First-principles data

[DD-PBE0 on HSE06 geometries] beta-SiC, complex of a carbon-on-silicon antisite defect and hydrogen at an interstitial site, 3C polytype, charge 0, spin 1/2, about C3v symmetry, nucleus: C with 4 Si at 1.88 to 1.89 Å, 4.37 Å from the atom with the most spin, mean of 3 alike: A_iso(¹³C) = 24.0 MHz, ¹³C anisotropic hyperfine parameter b (A∥ = a + 2b) = 1.13 MHz, spin-up minus spin-down electron count in the atom's Voronoi cell = 0.014 electrons
[r²SCAN on HSE06 geometries] cubic C (Fd-3m), substitutional yttrium dopant, charge +2, spin 3/2, about C3v symmetry, nucleus: C with 4 C at 1.52 to 1.55 Å, 2.21 Å from the atom with the most spin, mean of 3 alike (remark: the ground state is unsure; in a test radical the isotropic part was over 25% off the all-electron value): A_iso(¹³C) = 9.51 MHz, ¹³C anisotropic hyperfine parameter b (A∥ = a + 2b) = 1.62 MHz